Simulation summary

According to scalar-relativistic r²SCAN, the Sc–Sr pair (neutral atoms, isolated) (most stable electronic state found, E = 0 for the dissociated atoms) (remark: not checked against measurements) has an interaction energy (2 Å apart) of 2.989 eV, an interaction energy (2.2 Å apart) of 1.426 eV, an interaction energy (2.4 Å apart) of 0.630 eV, an interaction energy (2.6 Å apart) of 0.102 eV, an interaction energy (2.8 Å apart) of -0.310 eV and an interaction energy (3 Å apart) of -0.508 eV.

At the scalar-relativistic Hartree-Fock level, an isolated pair of neutral Hf and Re atoms (lowest electronic state found, relative to the separate atoms) (remark: not checked against measurements) shows an interaction energy (0.45 Å apart) of 7154.1 eV, an interaction energy (0.5 Å apart) of 5024.2 eV, an interaction energy (0.6 Å apart) of 2545.2 eV, an interaction energy (0.7 Å apart) of 1365.0 eV, an interaction energy (0.8 Å apart) of 769.6 eV and an interaction energy (0.9 Å apart) of 446.0 eV.

At the scalar-relativistic ωB97M-V level, an isolated pair of neutral Co and Y atoms (lowest electronic state found, relative to the separate atoms) (remark: not checked against measurements) shows an interaction energy (0.25 Å apart) of 10703.6 eV, an interaction energy (0.3 Å apart) of 7015.9 eV, an interaction energy (0.35 Å apart) of 4657.3 eV, an interaction energy (0.4 Å apart) of 3237.1 eV, an interaction energy (0.45 Å apart) of 2322.9 eV and an interaction energy (0.5 Å apart) of 1693.0 eV.

At the scalar-relativistic LDA level, the Rb–Ru pair (neutral atoms, isolated) (most stable electronic state found, E = 0 for the dissociated atoms) (remark: not checked against measurements) shows an interaction energy (0.7 Å apart) of 789.1 eV, an interaction energy (0.8 Å apart) of 488.1 eV, an interaction energy (0.9 Å apart) of 302.0 eV, an interaction energy (1 Å apart) of 186.5 eV, an interaction energy (1.1 Å apart) of 116.2 eV and an interaction energy (1.2 Å apart) of 72.76 eV.

According to scalar-relativistic PBE0, the Co–Sb pair (neutral atoms, isolated) (most stable electronic state found, E = 0 for the dissociated atoms) (remark: not checked against measurements) has an interaction energy (0.7 Å apart) of 643.1 eV, an interaction energy (0.8 Å apart) of 395.1 eV, an interaction energy (0.9 Å apart) of 249.7 eV, an interaction energy (1 Å apart) of 159.3 eV, an interaction energy (1.1 Å apart) of 100.1 eV and an interaction energy (1.2 Å apart) of 63.25 eV.

At the scalar-relativistic r²SCAN level, the Ne–Hf pair (neutral atoms, isolated) (most stable electronic state found, E = 0 for the dissociated atoms) (remark: not checked against measurements; lacks spin-orbit coupling, which matters here) shows an interaction energy (0.8 Å apart) of 190.7 eV, an interaction energy (0.9 Å apart) of 117.9 eV, an interaction energy (1 Å apart) of 75.31 eV, an interaction energy (1.1 Å apart) of 48.71 eV, an interaction energy (1.2 Å apart) of 31.47 eV and an interaction energy (1.3 Å apart) of 20.25 eV.

According to scalar-relativistic r²SCAN, an isolated pair of neutral Mg and Si atoms (lowest electronic state found, relative to the separate atoms) (remark: not checked against measurements) has an interaction energy (0.8 Å apart) of 103.6 eV, an interaction energy (0.9 Å apart) of 66.97 eV, an interaction energy (1 Å apart) of 45.43 eV, an interaction energy (1.1 Å apart) of 32.05 eV, an interaction energy (1.2 Å apart) of 23.23 eV and an interaction energy (1.3 Å apart) of 17.06 eV.

At the scalar-relativistic r²SCAN level, the K–Sn pair (neutral atoms, isolated) (most stable electronic state found, E = 0 for the dissociated atoms) (remark: not checked against measurements) shows an interaction energy (0.25 Å apart) of 9861.6 eV, an interaction energy (0.3 Å apart) of 6545.4 eV, an interaction energy (0.35 Å apart) of 4415.6 eV, an interaction energy (0.4 Å apart) of 3102.2 eV, an interaction energy (0.45 Å apart) of 2254.0 eV and an interaction energy (0.5 Å apart) of 1686.1 eV.

According to scalar-relativistic CCSD(T), the Be–C pair (neutral atoms, isolated) (most stable electronic state found, E = 0 for the dissociated atoms) (remark: not checked against measurements) has an interaction energy (0.6 Å apart) of 48.74 eV, an interaction energy (0.7 Å apart) of 31.99 eV, an interaction energy (0.8 Å apart) of 20.96 eV, an interaction energy (0.9 Å apart) of 13.23 eV, an interaction energy (1 Å apart) of 8.017 eV and an interaction energy (1.1 Å apart) of 4.369 eV.

According to scalar-relativistic r²SCAN, an isolated pair of neutral Zr and Rh atoms (lowest electronic state found, relative to the separate atoms) (remark: not checked against measurements) has an interaction energy (0.7 Å apart) of 879.5 eV, an interaction energy (0.8 Å apart) of 523.5 eV and an interaction energy (0.9 Å apart) of 307.3 eV.

According to scalar-relativistic LDA, the Sr–Xe pair (neutral atoms, isolated) (most stable electronic state found, E = 0 for the dissociated atoms) (remark: not checked against measurements) has an interaction energy (0.35 Å apart) of 8060.4 eV, an interaction energy (0.4 Å apart) of 5525.7 eV, an interaction energy (0.45 Å apart) of 3941.6 eV, an interaction energy (0.5 Å apart) of 2923.3 eV, an interaction energy (0.6 Å apart) of 1704.9 eV and an interaction energy (0.7 Å apart) of 1014.2 eV.

According to scalar-relativistic PBE0, the Ru–Au pair (neutral atoms, isolated) (most stable electronic state found, E = 0 for the dissociated atoms) (remark: not checked against measurements) has an interaction energy (1.5 Å apart) of 26.55 eV, an interaction energy (1.6 Å apart) of 16.60 eV, an interaction energy (1.8 Å apart) of 5.788 eV, an interaction energy (2 Å apart) of 0.793 eV, an interaction energy (2.2 Å apart) of -1.288 eV and an interaction energy (2.4 Å apart) of -1.974 eV.

At the scalar-relativistic CCSD(T) level, the H–Pd pair (neutral atoms, isolated) (most stable electronic state found, E = 0 for the dissociated atoms) (remark: not checked against measurements) shows an interaction energy (1.2 Å apart) of -1.044 eV and an interaction energy (1.3 Å apart) of -1.921 eV.

At the scalar-relativistic PBE0 level, the Ag–Au pair (neutral atoms, isolated) (most stable electronic state found, E = 0 for the dissociated atoms) (remark: not checked against measurements) shows an interaction energy (0.9 Å apart) of 464.3 eV, an interaction energy (1 Å apart) of 294.7 eV, an interaction energy (1.1 Å apart) of 190.3 eV, an interaction energy (1.2 Å apart) of 124.1 eV, an interaction energy (1.3 Å apart) of 80.70 eV and an interaction energy (1.4 Å apart) of 52.36 eV.

According to scalar-relativistic PBE0, an isolated pair of neutral Cr and Zn atoms (lowest electronic state found, relative to the separate atoms) (remark: not checked against measurements) has an interaction energy (0.25 Å apart) of 7773.8 eV, an interaction energy (0.3 Å apart) of 5029.2 eV, an interaction energy (0.35 Å apart) of 3438.5 eV, an interaction energy (0.4 Å apart) of 2441.1 eV, an interaction energy (0.45 Å apart) of 1687.5 eV and an interaction energy (0.5 Å apart) of 1185.2 eV.

At the scalar-relativistic Hartree-Fock level, the S–Xe pair (neutral atoms, isolated) (most stable electronic state found, E = 0 for the dissociated atoms) (remark: not checked against measurements) shows an interaction energy (1.2 Å apart) of 81.89 eV, an interaction energy (1.3 Å apart) of 56.03 eV, an interaction energy (1.4 Å apart) of 37.93 eV, an interaction energy (1.5 Å apart) of 25.50 eV, an interaction energy (1.6 Å apart) of 17.12 eV and an interaction energy (1.8 Å apart) of 7.869 eV.

According to scalar-relativistic LDA, the Sr–Hg pair (neutral atoms, isolated) (most stable electronic state found, E = 0 for the dissociated atoms) (remark: not checked against measurements) has an interaction energy (2.4 Å apart) of 1.658 eV, an interaction energy (2.6 Å apart) of 0.693 eV, an interaction energy (2.8 Å apart) of 0.173 eV, an interaction energy (3 Å apart) of -0.094 eV, an interaction energy (3.25 Å apart) of -0.234 eV and an interaction energy (3.5 Å apart) of -0.266 eV.

According to scalar-relativistic Hartree-Fock, the Ne–Pt pair (neutral atoms, isolated) (most stable electronic state found, E = 0 for the dissociated atoms) (remark: not checked against measurements; lacks spin-orbit coupling, which matters here) has an interaction energy (2.6 Å apart) of 0.239 eV and an interaction energy (2.8 Å apart) of 0.143 eV.

According to scalar-relativistic r²SCAN, an isolated pair of neutral Cr and In atoms (lowest electronic state found, relative to the separate atoms) (remark: not checked against measurements) has an interaction energy (0.25 Å apart) of 11886.0 eV, an interaction energy (0.3 Å apart) of 7637.2 eV, an interaction energy (0.35 Å apart) of 5140.7 eV, an interaction energy (0.4 Å apart) of 3591.5 eV, an interaction energy (0.45 Å apart) of 2593.3 eV and an interaction energy (0.5 Å apart) of 1921.4 eV.

At the scalar-relativistic ωB97M-V level, the C–K pair (neutral atoms, isolated) (most stable electronic state found, E = 0 for the dissociated atoms) (remark: not checked against measurements) shows an interaction energy (1.4 Å apart) of 4.961 eV, an interaction energy (1.5 Å apart) of 3.395 eV, an interaction energy (1.6 Å apart) of 2.235 eV, an interaction energy (1.8 Å apart) of 0.496 eV, an interaction energy (2 Å apart) of -1.076 eV and an interaction energy (2.2 Å apart) of -1.867 eV.

At the scalar-relativistic MP2 level, the Ba–Pb pair (neutral atoms, isolated) (most stable electronic state found, E = 0 for the dissociated atoms) (remark: not checked against measurements; lacks spin-orbit coupling, which matters here) shows an interaction energy (2 Å apart) of 8.979 eV, an interaction energy (2.2 Å apart) of 3.824 eV, an interaction energy (2.4 Å apart) of 1.372 eV, an interaction energy (2.6 Å apart) of 0.306 eV and an interaction energy (2.8 Å apart) of -0.531 eV.

At the scalar-relativistic ωB97M-V level, the C–Os pair (neutral atoms, isolated) (most stable electronic state found, E = 0 for the dissociated atoms) (remark: not checked against measurements; lacks spin-orbit coupling, which matters here) shows an interaction energy (0.8 Å apart) of 123.1 eV, an interaction energy (0.9 Å apart) of 68.08 eV, an interaction energy (1 Å apart) of 36.39 eV, an interaction energy (1.1 Å apart) of 17.91 eV, an interaction energy (1.2 Å apart) of 6.797 eV and an interaction energy (1.3 Å apart) of 0.244 eV.

According to scalar-relativistic r²SCAN, an isolated pair of neutral Mg and Pd atoms (lowest electronic state found, relative to the separate atoms) (remark: not checked against measurements) has an interaction energy (0.5 Å apart) of 1062.8 eV, an interaction energy (0.6 Å apart) of 602.7 eV, an interaction energy (0.7 Å apart) of 362.2 eV, an interaction energy (0.8 Å apart) of 227.1 eV, an interaction energy (0.9 Å apart) of 145.4 eV and an interaction energy (1 Å apart) of 92.96 eV.

At the scalar-relativistic CCSD(T) level, the Y–Ir pair (neutral atoms, isolated) (most stable electronic state found, E = 0 for the dissociated atoms) (remark: not checked against measurements; less sure, as one determinant describes the pair poorly) shows an interaction energy (0.8 Å apart) of 634.5 eV.

At the scalar-relativistic ωB97M-V level, the Ne–Te pair (neutral atoms, isolated) (most stable electronic state found, E = 0 for the dissociated atoms) (remark: not checked against measurements) shows an interaction energy (0.5 Å apart) of 1013.7 eV, an interaction energy (0.6 Å apart) of 580.9 eV, an interaction energy (0.7 Å apart) of 357.7 eV, an interaction energy (0.8 Å apart) of 228.5 eV, an interaction energy (0.9 Å apart) of 143.7 eV and an interaction energy (1 Å apart) of 89.22 eV.

At the scalar-relativistic r²SCAN level, the O–Ta pair (neutral atoms, isolated) (most stable electronic state found, E = 0 for the dissociated atoms) (remark: not checked against measurements) shows an interaction energy (0.5 Å apart) of 853.9 eV, an interaction energy (0.6 Å apart) of 465.0 eV and an interaction energy (0.7 Å apart) of 256.9 eV.

At the scalar-relativistic MP2 level, the Be–Ni pair (neutral atoms, isolated) (most stable electronic state found, E = 0 for the dissociated atoms) (remark: not checked against measurements; far from CCSD(T), as second order isn't enough) shows an interaction energy (1 Å apart) of 12.74 eV, an interaction energy (1.1 Å apart) of 6.411 eV, an interaction energy (1.2 Å apart) of 2.416 eV, an interaction energy (1.3 Å apart) of -0.192 eV, an interaction energy (1.4 Å apart) of -1.898 eV and an interaction energy (1.5 Å apart) of -2.973 eV.

According to scalar-relativistic Hartree-Fock, the P–Co pair (neutral atoms, isolated) (most stable electronic state found, E = 0 for the dissociated atoms) (remark: not checked against measurements) has an interaction energy (1.8 Å apart) of 2.651 eV and an interaction energy (2 Å apart) of 0.991 eV.

At the scalar-relativistic Hartree-Fock level, the Na–Y pair (neutral atoms, isolated) (most stable electronic state found, E = 0 for the dissociated atoms) (remark: not checked against measurements) shows an interaction energy (0.2 Å apart) of 8186.7 eV, an interaction energy (0.25 Å apart) of 5119.7 eV, an interaction energy (0.3 Å apart) of 3345.0 eV, an interaction energy (0.35 Å apart) of 2282.4 eV, an interaction energy (0.4 Å apart) of 1624.2 eV and an interaction energy (0.45 Å apart) of 1197.7 eV.

According to scalar-relativistic PBE0, an isolated pair of neutral Ti and Ru atoms (lowest electronic state found, relative to the separate atoms) (remark: not checked against measurements) has an interaction energy (0.25 Å apart) of 9972.1 eV, an interaction energy (0.3 Å apart) of 6632.3 eV, an interaction energy (0.35 Å apart) of 4435.4 eV, an interaction energy (0.4 Å apart) of 3088.7 eV, an interaction energy (0.45 Å apart) of 2220.8 eV and an interaction energy (0.5 Å apart) of 1632.8 eV.

According to scalar-relativistic CCSD(T), the Cd–Os pair (neutral atoms, isolated) (most stable electronic state found, E = 0 for the dissociated atoms) (remark: not checked against measurements; lacks spin-orbit coupling, which matters here) has an interaction energy (1.1 Å apart) of 177.0 eV, an interaction energy (1.2 Å apart) of 115.7 eV, an interaction energy (1.3 Å apart) of 76.24 eV, an interaction energy (1.4 Å apart) of 50.73 eV, an interaction energy (1.5 Å apart) of 33.74 eV and an interaction energy (1.6 Å apart) of 22.68 eV.

According to scalar-relativistic ωB97M-V, the Be–Fe pair (neutral atoms, isolated) (most stable electronic state found, E = 0 for the dissociated atoms) (remark: not checked against measurements) has an interaction energy (0.1 Å apart) of 7559.0 eV, an interaction energy (0.125 Å apart) of 5295.3 eV, an interaction energy (0.15 Å apart) of 3888.2 eV, an interaction energy (0.2 Å apart) of 2262.3 eV, an interaction energy (0.25 Å apart) of 1399.3 eV and an interaction energy (0.3 Å apart) of 909.3 eV.